Cu2Fe2Co2Sn3Ge [Pmm2]; AM05; density of states within about 0.4 eV of the Fermi level: 0.819 states/eV per atom; spin polarisation near the Fermi level: -19.07 %; largest spin moment on one atom: 1.421 μB